{"compound": "glassy Si0.53Zr0.23Ca0.18Y0.06O1.369N0.28", "method": "DFT-r2SCAN", "remark": "a learned potential made the glass", "static dielectric constant": 10.793}
{"compound": "amorphous In0.53Zn0.28Ga0.19O1.36", "method": "DFT-r2SCAN", "remark": "a learned potential made the glass", "static dielectric constant": 15.184}
{"compound": "glassy Ge16Te34Se50", "method": "r2SCAN+rVV10", "remark": "a learned potential made the glass", "static dielectric constant": 18.1}
{"compound": "glassy (SiO2)0.837(La2O3)0.163", "method": "DFT-r2SCAN", "remark": "a learned potential made the glass", "static dielectric constant": 9.149}
{"compound": "amorphous Si39Al28Y25B8 oxynitride with 49% N", "method": "DFT-r2SCAN", "remark": "a learned potential made the glass", "static dielectric constant": 11.313}
{"compound": "amorphous Ti85Hf15 oxide", "method": "DFT-r2SCAN", "remark": "a learned potential made the glass", "static dielectric constant": 29.157}
{"compound": "glassy (HfO2)0.52(SiO2)0.25(ZrO2)0.23", "method": "DFT-r2SCAN", "remark": "a learned potential made the glass", "static dielectric constant": 15.100}
{"compound": "amorphous Zr90Hf10 oxide", "method": "DFT-r2SCAN", "remark": "a learned potential made the glass", "static dielectric constant": 25.274}
{"compound": "amorphous Si90H10 at 2.199 g/cm³", "method": "DFT-r2SCAN", "remark": "a learned potential made the glass", "static dielectric constant": 14.699}
{"compound": "glassy (Al2O3)0.72(B2O3)0.28", "method": "DFT-r2SCAN", "remark": "a learned potential made the glass", "static dielectric constant": 6.832}
{"compound": "glassy Ge45Sb11Te15Se29", "method": "DFT-r2SCAN", "remark": "a learned potential made the glass", "static dielectric constant": 27.155}
{"compound": "glassy (Al2O3)0.29(SiO2)0.361(ZrO2)0.194(SrO)0.155", "method": "DFT-r2SCAN", "remark": "a learned potential made the glass", "static dielectric constant": 8.782}
{"compound": "amorphous Ta37Si35Zr28 oxide", "method": "DFT-r2SCAN", "remark": "a learned potential made the glass", "static dielectric constant": 11.796}
{"compound": "amorphous Ta60Zr40 oxide", "method": "DFT-r2SCAN", "remark": "a learned potential made the glass", "static dielectric constant": 19.050}
{"compound": "amorphous Nb51Ge17Ti17La15 oxide", "method": "DFT-r2SCAN", "remark": "a learned potential made the glass", "static dielectric constant": 20.375}
{"compound": "amorphous Zr32Ta27Al26Hf15 oxide", "method": "DFT-r2SCAN", "remark": "a learned potential made the glass", "static dielectric constant": 18.062}